formula, space group, system, theory, remark, result
trigonal MnFe₂Ni, "P3m1, no. 156", "(11-20) surface, 6.1 Å thick film", HSE12s, "doubtful: the cells may differ in a second way, such as a distortion that only some of them made, so their differences needn't come from the stated change", work function 3.6 eV
Ta2ZnBr5Cl, Cm, -, vdW-DF2, "doubtful: the average over energy may be far from the value at the Fermi level itself, and can even change the other way", density of states within about 0.4 eV of the Fermi level 0.452 states/eV per atom
CsK3Hf4Te8, R3m, -, HISS, -, volume 32 Å³ per atom
geikielite (MgTiO3), R-3, "Ga substituting for Mg, 1 in 8", PBEsol, -, substitution energy 3.3 eV